{"formula": "KNaVF6", "sg": "F-43m", "case": "+1% biaxial strain in the (001) plane", "xc": "PBEsol", "net magnetization [μB per atom]": 0.11}
{"formula": "PdIr₂Si₃", "sg": "P4mm", "xc": "SevenNet-l3i5 (machine-learned potential)", "remark": "doubtful: it relaxed to a cell whose proportions differ from the given one's by over 8%; without LO-TO splitting", "highest optical phonon frequency at Γ [1/cm]": 431}
{"formula": "Ga₂BSb₃", "sg": "P3m1", "xc": "PET-MAD-S 1.6 (machine-learned potential)", "bulk modulus B0 [GPa]": 61}
{"formula": "Sr₃ZrTiO₇", "sg": "I4mm", "xc": "rigid-ion Morse (force field)", "elastic modulus C44 [GPa]": 52.98, "polycrystalline Poisson's ratio ν (Hill average)": 0.275, "longitudinal acoustic velocity (polycrystalline average) [km s⁻¹]": 6.821, "polycrystalline transverse sound velocity [km s⁻¹]": 3.801, "ΘD (elastic) [K]": 518.9}